{"formula": "(0001) surface of ruthenium carrying 4.0 F per nm² on the terrace", "case": "etch step *RuO2 + *F → RuO2F(g) (the Ru is an adatom, and takes F from the terrace), in-plane supercell area: 1.01 nm2", "xc": "r2SCAN+rVV10", "remark": "the open-shell product is less sure", "ZPE(separated products) − ZPE(reactants) [eV]": -0.02}
{"formula": "hydroxylated monoclinic ZrO2(-111) with 4.5 bridging OH/nm²", "case": "reaction O-H* + BCl3 → O-BCl2* + HCl (first ligand exchange), 1.33 nm² simulation cell", "xc": "r2SCAN+rVV10", "remark": "other bonds change too", "zero-point vibrational energy (ZPVE) correction to the reaction energy between separated reactants and separated products [eV]": -0.09}
{"formula": "Si(001)-(2×1):Br surface, apart from the reacting sites", "case": "reaction BH3(g) → BH2* + H* (dissociative adsorption) at the two atoms of one dimer (bare Si and bare Si), 2.36 nm² simulation cell", "xc": "r2SCAN+rVV10", "difference in zero-point energy between the product and the separated reactants (product minus reactants) [eV]": 0.07}
{"formula": "clean Si(001)-(2×1) surface", "case": "reaction As (adatom) + Si (top layer) → As (top layer) + Si (adatom) (an adatom's exchange into the top layer), 2.36 nm² simulation cell", "xc": "r2SCAN+rVV10", "remark": "a bare dimer is flat rather than buckled in some state", "zero-point correction to ΔE_rxn [eV]": 0.01}
{"formula": "H-covered Si(110) surface, apart from the reacting sites", "case": "reaction GeH3* + H* → GeH2* + H2(g) (elimination from an adsorbed fragment; the group's H leaves with the other site's H) at two bonded surface atoms (Ge-GeH3 and Ge-H), 1.25 nm² simulation cell", "xc": "r2SCAN+rVV10", "remark": "the path's product lies well above the lowest", "ΔE_ZPE of the reaction, with the products at infinite separation [eV]": -0.15}
{"formula": "a-HfSiO4", "case": "reaction Si-O + H2O → Si-OH + H-O of one molecule with one Si-O bond, single typical site: bond length 1.62 Å, Si under attack with 4 O neighbors, departing O with 2 Si neighbors and a bond angle of 133°", "xc": "r2SCAN+rVV10", "remark": "a learned potential made the glass; other bonds change too", "reaction-energy zero-point correction ΔZPE (free gas and pristine glass as reference) [eV]": 0.10}
{"formula": "(111) surface of iridium carrying 1.0 Cl per nm² on the terrace", "case": "etch step *IrCl3 + *Cl → IrCl4(g) (the Ir is an adatom, and takes Cl from the terrace), in-plane supercell area: 1.02 nm2", "xc": "r2SCAN+rVV10", "remark": "the open-shell product is less sure", "ZPE(separated products) − ZPE(reactants) [eV]": -0.02}
{"formula": "Mo(110) with 3.6 Br per nm² on its terrace", "case": "etch step *MoBr3 + *Br → MoBr4(g) (the Mo is an adatom, and takes Br from the terrace), 1.12 nm² cell", "xc": "r2SCAN+rVV10", "remark": "the initial surface has a lower form; the open-shell product is less sure", "ZPE(separated products) − ZPE(reactants) [eV]": -0.03}